Task: estimate the HSE06 on r²SCAN+rVV10 geometries result for α-PbO2-structured TiO2 with 1 In_Ti and 1 Ta_Ti substitutions in 8 formula units (lowest arrangement found, stress-free, space group C2) (remark: not checked against measurements; the α-PbO2-type cell's phonons weren't tested).
Answer: calculated E_g 4.34 eV

Q: What does HSE06 on r²SCAN+rVV10 geometries give for layered hexagonal (held flat) Al0.67Sc0.33N with Ga on 8.33% of the cation sites (clamped to the wurtzite phase's (0001) plane at +1% biaxial strain, one quasi-random Al28Sc16Ga4N48 cell) (remark: this method missed its lab check)?
A: The calculated E_g (counting any defect levels) is 2.65 eV.

Q: What does HSE06 on r²SCAN+rVV10 geometries give for a rutile cell of 8 TiO2 formula units in which cerium replaces 2 of the titanium atoms (one quasi-random cell, stress-free, space group P1) (remark: not checked against measurements; the rutile cell is partly reconstructed)?
A: The calculated E_g is 3.37 eV.

Task: estimate the DFT (PBEsol) result for Lu-doped anatase TiO2 with 2 Lu substituting for Ti and 1 oxygen vacancy per 12 formula units (lowest arrangement found, stress-free, space group P1) (remark: not checked against measurements; 4f levels left out).
Answer: calculated E_g 2.75 eV

Q: What does DD-PBE0 on r²SCAN+rVV10 geometries give for anatase TiO2 with 2 Sc for Ti and 1 O vacancy in 8 formula units (lowest arrangement found, stress-free, space group P1) (remark: not checked against measurements; the anatase cell is probably only metastable; the anatase cell is partly reconstructed)?
A: The calculated E_g is 4.60 eV.

Task: estimate the HSE06 on r²SCAN+rVV10 geometries result for polar orthorhombic (Pca21) HfO2 with Y on 6.25% of the cation sites and compensating vacancies on 1.56% of the O sites ((001) film at -3% biaxial strain, one quasi-random Hf30Y2O63 cell) (remark: not checked against measurements).
Answer: calculated E_g (counting any defect levels) 4.89 eV

Q: What does HSE06 on r²SCAN+rVV10 geometries give for wurtzite AlN with Er on 33.3% of the cation sites (stress-free, one quasi-random Al32Er16N48 cell, uniform polarization reversal through the layered hexagonal structure) (remark: 4f levels left out)?
A: The calculated E_g (at the transition state) is 2.53 eV.

Task: estimate the HSE06 on r²SCAN+rVV10 geometries result for Sc-substituted wurtzite AlN (33.3% cation-site substitution) (stress-free, one quasi-random Al32Sc16N48 cell, uniform polarization reversal through the layered hexagonal structure).
Answer: calculated E_g (at the transition state) 2.86 eV

Task: estimate the HSE06 on r²SCAN+rVV10 geometries result for HfO2 (Pca2₁) doped with Ti at 6.25% of the cation sublattice ((001) film at -1% biaxial strain, one quasi-random Hf30Ti2O64 cell, uniform polarization reversal with oxygen crossing the cation planes, through Pbcm).
Answer: calculated E_g (at the transition state) 4.77 eV

Task: estimate the HSE06 on r²SCAN+rVV10 geometries result for SrTiO3 (perovskite, 4 f.u. cell, 1 Zr in place of Ti) ((001) film at -2% biaxial strain, space group P4) (remark: not checked against measurements; for one orientation of the dopants).
Answer: calculated E_g 3.66 eV

Task: estimate the HSE06 on r²SCAN+rVV10 geometries result for cubic zinc-blende AlN with 25% of the cations substituted by Ca and 25% by Zr (stress-free, one quasi-random Al24Ca12Zr12N48 cell) (remark: this method missed its lab check).
Answer: calculated E_g (counting any defect levels) 2.36 eV

Task: estimate the hybrid DFT (HSE06) result for wurtzite Al0.75Sc0.25N in which Zn replaces 18.8% of the cations and 6.25% of the N sites are left vacant for charge compensation (stress-free, one quasi-random Al27Sc12Zn9N45 cell) (remark: this method missed its lab check).
Answer: calculated E_g (counting any defect levels) 2.35 eV

Task: estimate the HSE06 on r²SCAN+rVV10 geometries result for a 3-layer stack of MoSi2N4 in AbBcBbA CaAbAaC AbBcBbA stacking (sites lettered from the bottom, anions in capitals) (remark: not checked against measurements).
Answer: calculated E_g 2.23 eV

Q: What does HSE06 on r²SCAN+rVV10 geometries give for wurtzite GaN alloyed with Ca and Ti at 12.5% and 12.5% of the cation sites, respectively (stress-free, one quasi-random Ga36Ca6Ti6N48 cell) (remark: this method missed its lab check)?
A: The calculated E_g (counting any defect levels) is 2.53 eV.

Q: What does HSE06 on r²SCAN+rVV10 geometries give for vacancy-compensated Sc-doped ZrO2 (monoclinic, P21/c) with 6.25% Sc on cation sites and 1.56% vacancies on O sites (clamped to the polar phase's (001) plane at -3% biaxial strain, in its own lowest orientation, one quasi-random Zr30Sc2O63 cell) (remark: not checked against measurements)?
A: The calculated E_g (counting any defect levels) is 5.08 eV.

Task: estimate the HSE06 on r²SCAN+rVV10 geometries result for wurtzite Al0.83Sc0.17N with La on 8.33% of the cation sites (stress-free, one quasi-random Al36Sc8La4N48 cell) (remark: this method missed its lab check).
Answer: calculated E_g (counting any defect levels) 3.73 eV

Q: What does HSE06 on r²SCAN+rVV10 geometries give for rutile TiO2 with 1 Mg for Ti and 1 O vacancy in 8 formula units (lowest arrangement found, (110) film clamped to the lattice of RuO2, space group P1) (remark: not checked against measurements; for one orientation of the dopants)?
A: The calculated E_g is 3.72 eV.

Task: estimate the HSE06 on r²SCAN+rVV10 geometries result for Ga-substituted wurtzite AlN (8.33% cation-site substitution) (stress-free, one quasi-random Al44Ga4N48 cell, lowest unconstrained path found for polarization reversal in 48 formula units).
Answer: calculated E_g (at the transition state) 4.88 eV

Task: estimate the DD-PBE0 on r²SCAN+rVV10 geometries result for perovskite CaTiO3 with 1 Ca for Ti and 1 O vacancy in 8 formula units (lowest arrangement found, stress-free, space group P1) (remark: not checked against measurements).
Answer: calculated E_g 3.99 eV

Task: estimate the DFT (PBEsol) result for wurtzite AlN alloyed with Zn and Si at 8.33% and 8.33% of the cation sites, respectively ((0001) film at -1% biaxial strain, one quasi-random Al40Zn4Si4N48 cell) (remark: the same calculation in HSE06 missed its lab check).
Answer: calculated E_g (counting any defect levels) 3.29 eV

Task: estimate the DFT (r2SCAN) result for Si-doped monoclinic HfO2 (P21/c) with 6.25% of cation sites substituted (clamped to the polar phase's (111) plane at 0% biaxial strain, in its own lowest orientation, one quasi-random Hf30Si2O64 cell) (remark: not checked against measurements; the monoclinic phase is strongly distorted).
Answer: calculated E_g (counting any defect levels) 4.94 eV

Task: estimate the HSE06 on r²SCAN+rVV10 geometries result for SrTiO3 (perovskite, 4 f.u. cell, 1 Hf in place of Ti) ((110) film at +2% biaxial strain, space group P1) (remark: not checked against measurements; for one orientation of the dopants).
Answer: calculated E_g 3.91 eV

Q: What does DFT (PBEsol) give for antipolar orthorhombic (Pbca) ZrO2 doped with 3.12 cat.% Si (stress-free, one quasi-random Zr31SiO64 cell) (remark: not checked against measurements)?
A: The calculated E_g (counting any defect levels) is 3.55 eV.

Task: estimate the hybrid DFT (HSE06) result for monoclinic (P21/c) Hf0.5Zr0.5O2 with Gd on 12.5% of the cation sites, Ti on 6.25% of the cation sites and compensating vacancies on 3.12% of the O sites (stress-free, one quasi-random Hf13Zr13Gd4Ti2O62 cell) (remark: not checked against measurements; 4f levels left out).
Answer: calculated E_g (counting any defect levels) 4.66 eV